1. breaking of the Si-N bond of the SiN_x model cluster Si(NH₂)F₂-NHSiH₃ by the H₃PO₄/H₃O⁺ pair in water, associative route in 1 M pre-associated etchant with 3 extra explicit solvent waters: ωB97M-V/C-PCM//B3LYP-D4 (remark: this method missed its lab check; probably overstates the barrier, as another protonated group would leave first; ωB97M-V's Si-N barriers are far below those from measured etch rates) free energy of activation ΔG_act (25 °C, max. rise from reactants or any prior minimum) 51.4 kJ mol⁻¹, decadic logarithm of the Eyring–Polanyi rate per bond in s⁻¹ at 25 °C with the pre-formed etchant complex at 1 mol dm⁻³ 3.8
2. aqueous cleavage of the Si-O bond of Si(CH₂NH₂)(OH)₂-OSiH₃ (a cluster model of a low-k film or a silane's monolayer) by HF with H₃O⁺, associative route in 1 M pre-associated etchant with 3 extra explicit solvent waters: r2SCAN-D4/SMD//B3LYP-D4 (remark: this method missed its lab check) free energy of activation ΔG_act (25 °C, max. rise from reactants or any prior minimum) 21.7 kJ mol⁻¹, decadic logarithm of the Eyring–Polanyi rate per bond in s⁻¹ at 25 °C with the pre-formed etchant complex at 1 mol dm⁻³ 9.0